{"compound": "ordered Ge0.5Si0.5O2", "space_group": "I-4", "method": "AFQMC on cohesion (against r2SCAN)", "ΔE_coh (AFQMC − DFT) [eV per atom]": 0.03}
{"compound": "Te", "space_group": "P3121", "method": "AFQMC on cohesion (against r2SCAN)", "ΔE_coh (AFQMC − DFT) [eV per atom]": 0.11}
{"compound": "α-SrCN2", "space_group": "Pnma", "method": "AFQMC on cohesion (against r2SCAN)", "ΔE_coh (AFQMC − DFT) [eV per atom]": -0.09}
{"compound": "GaZn2CuTe4", "space_group": "I-42m", "method": "AFQMC on cohesion (against r2SCAN)", "ΔE_coh (AFQMC − DFT) [eV per atom]": 0.03}
{"compound": "cubic antiperovskite Sr3AsN", "method": "AFQMC on cohesion (against r2SCAN)", "ΔE_coh (AFQMC − DFT) [eV per atom]": -0.13}
{"compound": "Ga2PbBr4", "space_group": "Cmmm", "method": "AFQMC on cohesion (against r2SCAN+rVV10)", "ΔE_coh (AFQMC − DFT) [eV per atom]": 0.01}
{"compound": "Cu2BeGeS4", "space_group": "I-4", "method": "AFQMC on cohesion (against r2SCAN)", "ΔE_coh (AFQMC − DFT) [eV per atom]": 0.00}
{"compound": "SiF4", "space_group": "I-43m", "method": "AFQMC on cohesion (against r2SCAN)", "ΔE_coh (AFQMC − DFT) [eV per atom]": 0.03}